Task: estimate the r²SCAN result for the (103) surface of PaTaC2 (Pnma).
Answer: work function 3.67 eV

Q: What does r²SCAN give for GeVO₄ (110) (Cmcm)?
A: The work function is 6.49 eV.